DFT results

Sr-Co-Cu-Ga compound SrCoCuGa2 in P4/mmm, No. 123 | GGA-PBEsol | R(589 nm) 52.02 % | refractive index n (λ = 589 nm) 4.318 | extinction coefficient κ (λ = 589 nm) 2.778 | refractive index n (λ = 193 nm) 1.193 | extinction coefficient κ (λ = 193 nm) 1.949
thallium aluminum fluoride Tl2AlF6 in C2/m, No. 12 | r²SCAN | R(589 nm) 4.179 % | refractive index n (λ = 589 nm) 1.317 | extinction coefficient κ (λ = 589 nm) 0.360 | refractive index n (λ = 193 nm) 1.611 | extinction coefficient κ (λ = 193 nm) 0.282
hafnium zirconium nitride Hf2ZrN2 in R3m, No. 160 | LDA | R(589 nm) 52.98 % | refractive index n (λ = 589 nm) 2.706 | extinction coefficient κ (λ = 589 nm) 3.047 | refractive index n (λ = 193 nm) 2.104 | extinction coefficient κ (λ = 193 nm) 2.090
Zn2In2As2SeS in Pm, No. 6, under +3.38% shear between [100] and [010] | GGA-PBEsol | R(589 nm) 33.86 % | refractive index n (λ = 589 nm) 3.678 | extinction coefficient κ (λ = 589 nm) 0.600 | refractive index n (λ = 193 nm) 1.588 | extinction coefficient κ (λ = 193 nm) 2.193
In-Mn-Rh compound InMn2Rh3 in P4/mmm, No. 123 | MS1 | R(589 nm) 53.39 % | extinction coefficient κ (λ = 589 nm) 3.070 | refractive index n (λ = 193 nm) 1.280 | extinction coefficient κ (λ = 193 nm) 1.693
Sr4GeSeBr2 in P2/m | WC | R(589 nm) 28.13 % | refractive index n (λ = 589 nm) 2.697 | extinction coefficient κ (λ = 589 nm) 1.159 | refractive index n (λ = 193 nm) 1.934 | extinction coefficient κ (λ = 193 nm) 1.328
NdRh6Ge4 in P-6m2, at 12 GPa | r²SCAN | R(589 nm) 52.80 % | refractive index n (λ = 589 nm) 3.483 | extinction coefficient κ (λ = 589 nm) 3.069 | refractive index n (λ = 193 nm) 1.865 | extinction coefficient κ (λ = 193 nm) 1.917
ferberite (FeWO4) in P2/c | SCAN | R(589 nm) 15.42 % | refractive index n (λ = 589 nm) 2.279 | extinction coefficient κ (λ = 589 nm) 0.166 | refractive index n (λ = 193 nm) 1.790 | extinction coefficient κ (λ = 193 nm) 1.150; vs lab value: refractive index = 2.4 (ferberite, at 671 nm)